Computed values

A sheet of ZrPtS2Se2 (Pm) (1 layer) was studied in PBE0@PBE (remark: doubtful), where its E_vac − E_VBM equals 6.46 eV. A 2D slab of I2 Te2 Th1 (C2/m) (2 layers) was studied in r²SCAN+D3(BJ), where its E_vac − E_VBM equals 5.66 eV.